DFT results

We ran r2SCAN on ZrRu3B (Pm-3m, No. 221) and found that its ρ_calc is 9.740 g/cm^3, its average nearest-neighbor distance is 2.222 angstrom, its lattice parameter a is 4.103 angstrom and its ⟨dNN⟩ (Zr site, 12-fold coordination) is 2.901 angstrom.